Calculated properties

1. La$_{4}$Mg$_{3}$Pd (space group #123): r2SCAN meta-GGA ε$_{2}$ at 3 eV excluding the intraband (Drude) term 9.5, ε$_{2}$ at 5 eV excluding the intraband (Drude) term 4.6
2. SbY$_{2}$ (space group #139): r2SCAN+rVV10 ε$_{2}$ at 3 eV excluding the intraband (Drude) term 12, ε$_{2}$ at 5 eV excluding the intraband (Drude) term 10